{"compound": "diamond cubic Si", "space_group": "Fd-3m", "system": "Pd on Si's site, charge -1, spin 1/2, about C1 symmetry, nucleus: Si with 4 Si at 2.35 to 2.36 Å, 5.97 Å from the atom with the most spin", "method": "DD-PBE0 on HSE06 geometries", "remark": "not the lowest state that a search found; the ground state is unsure", "Voronoi spin population of the atom [electrons]": 0.034}
{"compound": "4H-silicon carbide", "space_group": "P6₃mc, no. 186", "system": "N interstitial (Nᵢ), 4H polytype, charge +2, spin 1/2, about Cs symmetry, nucleus: C with 4 Si at 1.83 to 1.90 Å, 2.71 Å from the atom with the most spin, mean of 2 alike", "method": "r²SCAN on HSE06 geometries", "Voronoi spin population of the atom [electrons]": 0.018}
{"compound": "o-hafnium oxide", "space_group": "Pca2₁, no. 29", "system": "pair made of the H interstitial and an O self-interstitial (Hᵢ–Oᵢ), charge 0, spin 1/2, about C1 symmetry, nucleus: Hf with 7 O at 2.09 to 2.21 Å, 3.6 Å from the atom with the most spin", "method": "DD-PBE0 on HSE06 geometries", "remark": "this charge is never the stable one; the electron may be partly the host's own", "Voronoi spin population of the atom [electrons]": 0.002}